Compound & Symmetry & Method & Result \\
\hline
Na2PaIrO6 & C2/m & DFT-r2SCAN & resistivity times mean free path along worst axis 632 ×10⁻¹⁶ Ω m² \\
HfTa2AlC2 & P63/mmc & DFT-r2SCAN & energy of formation -0.77 eV per atom \\
Ca2Pt6As & C2/m & DFT-r2SCAN & states at Fermi level with spin-orbit coupling 0.49 per eV per atom \\
tetragonal Ta$_{2}$Co$_{2}$AlSb & I-42d & DFT-r2SCAN & computed least direct gap 1.11 eV; computed band gap with spin-orbit coupling 1.05 eV \\